DFT results

crystal & symmetry & functional & remark & formation energy [eV/atom] & experimental value \\
\hline
Zn2SnPbAs2Sb2 & C2 & vdW-DF2 & - & -0.1 & - \\
GaB4AsP3Sb & P1 & optPBE-vdW & doubtful: it includes the strain energy of another functional's geometry & -0.1 & - \\
Sc3Hf2ZrN6 & C2/m & r2SCAN & - & -2.1 & - \\
Sc4Rh2AuCu & R-3m & SOGGA & doubtful: it includes the strain energy of another functional's geometry & -0.7 & - \\
Ca3V2O8 & R-3m & r2SCAN & - & -3.1 & Ca3V2O8 (R3c): formation enthalpy = -3777.9 kJ/mol (298 K) \\
In3GaSb4 & Amm2 & PET-MAD-S 1.6 (machine-learned potential) & - & -0.1 & - \\
ZrWMoS6 & Cm & rMS-RPBEl & doubtful: it includes the strain energy of another functional's geometry & -0.8 & - \\
ScZnIn & P63mc & optB86b-vdW & doubtful: it includes the strain energy of another functional's geometry & -0.4 & - \\
TiNi4 & I4/m & MACE-MPA-0 (machine-learned potential) & - & -0.3 & - \\
scandium orthotantalate & P21 & SevenNet-0 (machine-learned potential) & - & -3.2 & - \\
LaY3Po4 & Pm-3m & PBEsol & - & -1.0 & - \\
BaPbRu2O6 & P3m1 & r2SCAN & - & -1.6 & - \\
Sn3Si6C & Imm2 & r2SCAN+SOC & doubtful: it includes the strain energy of another functional's geometry & 0.4 & - \\
CaAu2In2 & I4/mmm & r2SCAN+D3(BJ)-ATM & - & -0.6 & - \\
Tl4ZrSe4 & C2/m & vdW-DF & doubtful: it includes the strain energy of another functional's geometry & -0.8 & - \\
Cs2NH5 & Cm & r2SCAN & - & -0.3 & - \\